DFT results

formula; space group; case; functional; principal ¹⁷O hyperfine value (smallest in size) [MHz]; principal ¹⁷O hyperfine value (middle in size) [MHz]; principal ¹⁷O hyperfine value (largest in size) [MHz]; core-polarization part of the isotropic ¹⁷O hyperfine coupling [MHz]
monoclinic ZrO2; P21/c; F on O's site next to Nb on Zr's site, charge +1, spin 1/2, on the O site with 3 Zr at a mean 2.09 Å, about C1 symmetry, nucleus: O with 1 Nb at 2.14 Å and 3 Zr at 2.16 to 2.28 Å, 2.14 Å from the atom with the most spin; HSE06; 3.35; 5.39; -8.75; 1.72
α-Al2O3; R-3c; interstitial Rh, charge +1, spin 1, about S6 symmetry, nucleus: O with 4 Al at 1.85 to 1.98 Å, 4.66 Å from the atom with the most spin, mean of 6 alike; HSE06; -1.06; -1.07; -1.92; 0.13